Computed values

[TASK on r2SCAN geometries] Si3Ge (P-4m2) with Bi on 2.08% of the Ge sites (2.5×10²⁰ cm⁻³), ordered alloy, periodic array of neutral dopants, at the undoped r2SCAN lattice, no spin-orbit coupling (remark: not checked against measurements): number of free electrons per dopant = 1
[HSE06 on r2SCAN geometries] heavily doped SiGe (F-43m) with 3.12% substitution of Ge by P ([P] = 7.3×10²⁰ cm⁻³), ordered alloy supercell, periodic charge-neutral doping, pristine r2SCAN lattice constants, SOC not included (remark: not checked against measurements): number of free electrons per dopant = 1, calculated band gap of the undoped host = 1.091 eV
[LAK on r2SCAN geometries] InGaZnO4 (R3m) with Ge on 6.25% of the Ga sites (7.7×10²⁰ cm⁻³), crystal with Ga and Zn in separate layers, periodic array of neutral dopants, at the undoped r2SCAN lattice, no spin-orbit coupling (remark: not checked against measurements): number of free electrons per dopant = 1
[LAK on r2SCAN geometries] Ta-doped InGaZnO4 (R3m, 6.25% of In sites, 7.7×10²⁰ cm⁻³), gallium and zinc occupying different crystal layers, neutral dopant superlattice, r2SCAN cell parameters of the undoped host, SOC excluded (remark: not checked against measurements): number of free electrons per dopant = 2
[LAK on r2SCAN geometries] SiGe:P (F-43m, [P] = 1.5×10²¹ cm⁻³, 6.25% of the Ge sublattice), ordered alloy supercell, periodic charge-neutral doping, pristine r2SCAN lattice constants, SOC not included (remark: not checked against measurements): number of free electrons per dopant = 1
[r2SCAN] ZnO (P63mc) with Sc on 2.78% of the Zn sites (1.2×10²¹ cm⁻³), periodic array of neutral dopants, at the undoped r2SCAN lattice, no spin-orbit coupling (remark: not checked against measurements): number of free electrons per dopant = 1
[TASK on r2SCAN geometries] Si3Ge in the P-4m2 structure with 6.25% substitution of Ge by P (dopant density 7.5×10²⁰ cm⁻³), ordered alloy supercell, periodic charge-neutral doping, pristine r2SCAN lattice constants, SOC not included (remark: not checked against measurements): number of free electrons per dopant = 1
[HSE06 on r2SCAN geometries] heavily doped InGaZnO4 (R3m) in which 3.1×10²¹ zirconium atoms per cm³ replace 25% of the gallium atoms, gallium and zinc occupying different crystal layers, neutral dopant superlattice, r2SCAN cell parameters of the undoped host, SOC excluded (remark: not checked against measurements): number of free electrons per dopant = 1, calculated band gap of the undoped host = 2.996 eV